Calculated properties

DFT-r2SCAN gives Ru4Al3In9 (space group #1) (-1.2% biaxial strain in the (001) plane) a lattice constant a of 6.850 Å, a unit-cell edge length b of 6.884 Å, a length of lattice vector c of 7.035 Å, a ρ_calc of 7.612 g cm⁻³, a mean nearest-neighbor separation of 2.593 Å and a minimum first-shell distance around In of 2.604 Å.
DFT-PBEsol predicts that GeBiO2I (space group #107) has a lowest Γ-point phonon frequency excluding acoustic modes (imaginary reported as negative) of -98.32 cm^-1, a mean clamped-ion dielectric constant of 8.158, an onset of the high-absorption region (α ≥ 10/μm) of 2.599 eV, a reflectance (589 nm) of 29.41 %, a refractive index at 589 nm of 3.369 and an absorption index k at 589 nm of 0.001.
DFT-HSE06 gives Ba2CuZnO4 (space group #123) a density of states N(E) averaged over approximately EF ± 0.2 eV of 0.071 states/eV per atom.
PET-OMat-S (machine-learned potential) predicts that CsCuC2 (space group #123) has an E_f of 0.2 eV/atom.
DFT-PBEsol gives CsKNaLuF6 (space group #82) an E_f of -3.3 eV/atom.
DFT-PBEsol gives Fe6Co2NiSi3 (space group #44) a bulk modulus K of 231 GPa.
DFT-HSE06 gives Nb4AsP3 (space group #5) (+1.5% biaxial strain in the (001) plane, other dimensions held) a density of states N(E) averaged over approximately EF ± 0.2 eV of 0.086 states/eV per atom, a strain energy per atom of 10.78 meV/atom and an average in-plane stress (tensile positive) of 6.892 GPa.
DFT-HSE06 predicts that InAl2N3 (space group I-4m2) has a calculated minimum direct band gap of 2.955 eV.
TM predicts that KCP (space group Cc) has a V/N of 28 Å³ per atom.
DFT-PBEsol predicts that TaZn (space group P4/mmm) has a V/N of 15 Å³ per atom.
DFT-PBEsol predicts that nickel monoboride (space group #62) has an E_f of -0.3 eV/atom. When NiB (orthorhombic, Cmcm) is measured, the formation enthalpy is -46.4 kJ/mol, or -0.24 eV/atom (298 K).
DFT-PBEsol gives lithium oxide (space group #225) (+1.5% uniaxial strain along [001]) a strain energy per atom of 1.144 meV/atom and a σ (uniaxial, tension positive) of 3.044 GPa.